Calculated properties

crystal; space group; case; method; remark; result
Cs2AgAuCl6; I4/mmm; (100) surface, 3.6 Å film; PBEsol; -; electron affinity 4.93 eV
tetragonal Al4Cu5; I4/mmm, no. 139; Pd_Cu defect (next to 4 Al and 8 Cu), 1 in 15; optB88-vdW; -; density of states within about 0.4 eV of the Fermi level 0.268 states/eV per atom
(110) cubic ZnNiRuSc surface; F-43m, no. 216; 8.6 Å film; r²SCAN; -; density of states within about 0.2 eV of the Fermi level 0.659 states/eV per atom
B-Ta2O5; -; Ge_Ta defect, 1 in 8; r2SCAN+rVV10; -; substitution energy 7.20 eV
(001) tetragonal HgTl2SiTe4 surface; I-42m, no. 121; 17.5 Å film; LDA; -; work function 5.29 eV
HgAsP; P3m1; (11-20) surface, 7.0 Å film; r²SCAN; doubtful: it includes the strain energy of another functional's geometry; surface energy 0.41 J/m2
TlHgCl; -; thin (100)-oriented layer, about 9 Å thick (on the ordered crystal's own axes), with I for the outermost Cl; HSE06; -; calculated band gap 1.34 eV
(311) cubic RhSr2 surface; Fm-3m, no. 225; 10.9 Å film; r2SCAN+D3(BJ); doubtful: the cells may differ in a second way, such as a distortion that only some of them made, so their differences needn't come from the stated change; density of states within about 0.2 eV of the Fermi level 0.622 states/eV per atom